Calculated properties

We ran DFT-PBEsol on a neutral vacancy on the Y sublattice (V_Y) (site 2 of 3) in rhombohedral As₈Sc₃Y₅ in R-3m (32-atom cell, from the pure elements) and found that its energy of formation is 6.31 eV.

When Cl at the S position (Cl_S) (6-fold site) in monoclinic BiS₄ScTl₂ in P2/m (1 in 16) is calculated with DFT-r2SCAN, the a-axis length is 6.906 Å, the b-axis lattice constant is 3.888 Å, the unit-cell parameter c is 7.930 Å, the avg. dopant–NN distance (6 neighbors) is 3.111 Å and the ΔV_atom/V_atom is 1.107 %.

When Ca2Mg10AlGa3 in C2 is calculated with DFT-r2SCAN, the formation enthalpy is -0.17 eV atom⁻¹.

We ran r²SCAN+rVV10 on a sheet of NbFeS5 in P21/m (1 layer) and found that its density of electronic states g(E) within roughly 0.2 eV on either side of the Fermi level is 0.277 states/eV per atom, its spin polarization around the Fermi energy is -61.61 % and its maximum site-projected spin moment is 1.613 μB.

When Ba at the La position (Ba_La) in trigonal BLaPt₂ in P3₂12 (1 in 9) is calculated with DFT-PBEsol, the ΔE_sub is 1.32 eV.

When a neutral Sn vacancy (next to 2 Ge and 2 Si) in Si5Ge3Sn2 in Imm2 (30-atom cell, from the pure elements) is calculated with PET-OMAD-S (machine-learned potential), the energy of formation is 2.05 eV.

We ran r²SCAN+SOC on the tetragonal AuIn₃Ti₄ (110) surface in P4/mmm (10.4 Å film) and found that its calculated band-gap energy is 0.00 eV.

We ran HISS on the (110) surface of AgAt in F-43m (11.7 Å film) (remark: doubtful: the cells may differ in a second way, such as a distortion that only some of them made, so their differences needn't come from the stated change) and found that its conduction band minimum below the vacuum level is 4.50 eV.